- non-crystalline SiO2 carrying 4.1 OH per nm² of surface, C atom (bonded to 3 H and Al) of intact adsorbed AlMeCl2, adsorption density 0.69 nm⁻²: r2SCAN ΔSCF on r2SCAN+rVV10 geometries (remark: its lab check passed, but had no case like this; one small patch, and a learned potential made the glass; the surface is metastable, as it has a lower form) core-level C 1s binding energy (from the vacuum level of the adsorbate-free surface, calibrated to one measured line) 289.05 eV